First-principles data

Compound & Symmetry & Case & Functional & Remark & Result & expt. \\
\hline
V2WNbS8 & Imm2 & substitutional phosphorus impurity at the sulfur site (site 2 of 4), substituted fraction x = 1/16 & r2SCAN & - & near-Fermi-level density of states (DOS, window half-width ≈ 0.4 eV) 0.351 states/eV per atom; spin polarisation near the Fermi level 6.13 %; net spin magnetic moment per cell 2.861 Bohr magnetons; maximum spin magnetic moment on a single atom 1.050 Bohr magnetons & - \\
FeMnBr4 & R-3m & - & r2SCAN+rVV10 & - & near-Fermi-level density of states (DOS, window half-width ≈ 0.4 eV) 0.374 states/eV per atom; spin polarisation near the Fermi level -99.99 %; maximum spin magnetic moment on a single atom 4.597 Bohr magnetons & - \\
ordered Ta0.375Nb0.625N & P-6m2 & substitutional molybdenum impurity at the tantalum site (site 1 of 2), 11.1% Mo-doped & r2SCAN & - & near-Fermi-level density of states (DOS, window half-width ≈ 0.4 eV) 0.158 states/eV per atom & - \\
CuIr2Ti & P4/mmm & substitutional palladium impurity at the copper site, substituted fraction x = 1/8 & HISS & - & near-Fermi-level density of states (DOS, window half-width ≈ 0.4 eV) 0.561 states/eV per atom & - \\
MoV5Si2 & P-4m2 & substitutional zirconium impurity at the vanadium site (site 1 of 2), substituted fraction x = 1/20 & AM05 & - & near-Fermi-level density of states (DOS, window half-width ≈ 0.4 eV) 1.077 states/eV per atom & - \\
RuPd3Si2Ge2 & Pm & - & optPBE-vdW & - & near-Fermi-level density of states (DOS, window half-width ≈ 0.4 eV) 0.325 states/eV per atom; RuPd3Ge4–RuPd3Si4 mixing energy (Pm endmembers as reference) 22.35 meV per atom & - \\
Co2FeAl & Fm-3m & Sn substituting for Fe, 1 in 8 & HSE06 & - & near-Fermi-level density of states (DOS, window half-width ≈ 0.4 eV) 0.390 states/eV per atom; spin polarisation near the Fermi level -27.60 %; net spin magnetic moment per cell 38.17 Bohr magnetons; maximum spin magnetic moment on a single atom 3.199 Bohr magnetons & - \\
Ba2CaFeO6 & Fm-3m & neutral Ba vacancy, 30-atom cell & r2SCAN & - & near-Fermi-level density of states (DOS, window half-width ≈ 0.4 eV) 0.341 states/eV per atom; spin polarisation near the Fermi level -94.13 %; maximum spin magnetic moment on a single atom 2.399 Bohr magnetons & - \\
MoVN2 & P-6m2 & substitutional tantalum impurity at the vanadium site, substituted fraction x = 1/9 & HSE06 & - & near-Fermi-level density of states (DOS, window half-width ≈ 0.4 eV) 0.375 states/eV per atom & - \\
Ag2Ni3Co5 & P3m1 & - & PBEsol & - & near-Fermi-level density of states (DOS, window half-width ≈ 0.4 eV) 1.010 states/eV per atom; spin polarisation near the Fermi level -63.96 %; maximum spin magnetic moment on a single atom 1.760 Bohr magnetons & - \\
MnTe2 & P-3m1 & - & rVV10 & - & near-Fermi-level density of states (DOS, window half-width ≈ 0.4 eV) 0.649 states/eV per atom; spin polarisation near the Fermi level 0.00 %; maximum spin magnetic moment on a single atom 3.319 Bohr magnetons & MnTe2 (pyrite, Pa-3): ordered moment 5 μB (for Mn) \\
ZrTaSn2S8 & P2/m & Sb substituting for Sn (site 2 of 2), 1 in 4 & r2SCAN & - & near-Fermi-level density of states (DOS, window half-width ≈ 0.4 eV) 0.312 states/eV per atom & - \\
Ge6Si5C3 & Cm & B substituting for C (next to 4 Ge), 1 in 6 & GFN1-xTB (tight binding) & - & near-Fermi-level density of states (DOS, window half-width ≈ 0.4 eV) 0.175 states/eV per atom & - \\
scandium monosulfide (ScS) & P6_3/mmc & - & HSE06 & - & near-Fermi-level density of states (DOS, window half-width ≈ 0.4 eV) 0.306 states/eV per atom & - \\
Ag12Zn3Ga & P4/mmm & - & HSE06 & - & near-Fermi-level density of states (DOS, window half-width ≈ 0.4 eV) 0.249 states/eV per atom & - \\
NbVInC & P-3m1 & Zr substituting for Nb, 1 in 8 & r2SCAN+rVV10 & - & near-Fermi-level density of states (DOS, window half-width ≈ 0.4 eV) 0.538 states/eV per atom & - \\
Ta3Nb3W2C4 & P3m1 & P substituting for C (next to 3 Nb and 3 W), 1 in 16 & r2SCAN+SOC & - & near-Fermi-level density of states (DOS, window half-width ≈ 0.4 eV) 0.359 states/eV per atom & - \\
Mo5WTa6 & Immm & - & BEEF-vdW & - & near-Fermi-level density of states (DOS, window half-width ≈ 0.4 eV) 0.774 states/eV per atom & - \\
ReMoS3Te & Pm & substitutional antimony impurity at the molybdenum site (3-fold site), substituted fraction x = 1/4 & SOGGA & - & near-Fermi-level density of states (DOS, window half-width ≈ 0.4 eV) 0.357 states/eV per atom & - \\
Ni2YbP2 & Fmmm & - & MS2 & - & near-Fermi-level density of states (DOS, window half-width ≈ 0.4 eV) 0.488 states/eV per atom & - \\
Ni3Fe2Mn2 & R3m & - & r2SCAN & - & near-Fermi-level density of states (DOS, window half-width ≈ 0.4 eV) 0.759 states/eV per atom; spin polarisation near the Fermi level -54.15 %; maximum spin magnetic moment on a single atom 3.575 Bohr magnetons & - \\
Sc4SbS3 & P6_3/mmc & substitutional lead impurity at the antimony site, substituted fraction x = 1/6 & OFR2 & - & near-Fermi-level density of states (DOS, window half-width ≈ 0.4 eV) 0.528 states/eV per atom & - \\
PdAg2PtMg2 & Pm & - & SCAN & - & near-Fermi-level density of states (DOS, window half-width ≈ 0.4 eV) 0.291 states/eV per atom & - \\
AgRh4La2Sb3 & P-4m2 & substitutional barium impurity at the lanthanum site, substituted fraction x = 1/8 & PBEsol & - & near-Fermi-level density of states (DOS, window half-width ≈ 0.4 eV) 0.630 states/eV per atom & - \\
WTa2Se4Te2 & P3m1 & substitutional iodine impurity at the selenium site (site 2 of 4), substituted fraction x = 1/16 & HSE06 & doubtful: the cells may differ in a second way, such as a distortion that only some of them made, so their differences needn't come from the stated change & near-Fermi-level density of states (DOS, window half-width ≈ 0.4 eV) 0.308 states/eV per atom & - \\
CuNbMg14 & P-6m2 & - & MS2 & - & near-Fermi-level density of states (DOS, window half-width ≈ 0.4 eV) 0.456 states/eV per atom & - \\
SbN2Te2 & P-1 & - & r2SCAN & - & near-Fermi-level density of states (DOS, window half-width ≈ 0.4 eV) 0.359 states/eV per atom & - \\
Ni3MnS4 & P-43m & substitutional arsenic impurity at the sulfur site, substituted fraction x = 1/16 & r2SCAN+rVV10+SOC & - & near-Fermi-level density of states (DOS, window half-width ≈ 0.4 eV) 0.585 states/eV per atom & - \\
GaRhY & Pnma & - & HSE06 & - & near-Fermi-level density of states (DOS, window half-width ≈ 0.4 eV) 0.488 states/eV per atom & - \\
GaAgPd2Sc4 & R-3m & neutral scandium on the palladium site, periodic cell with 32 atoms & SG4 & - & near-Fermi-level density of states (DOS, window half-width ≈ 0.4 eV) 0.875 states/eV per atom & - \\
TaNbMoP3 & Cm & neutral Ta-on-Mo antisite, 36-atom cell & HSE12s & - & near-Fermi-level density of states (DOS, window half-width ≈ 0.4 eV) 0.297 states/eV per atom & - \\
ZnPt4Ca2Si3 & P-4m2 & - & HSE03 & - & near-Fermi-level density of states (DOS, window half-width ≈ 0.4 eV) 0.446 states/eV per atom & - \\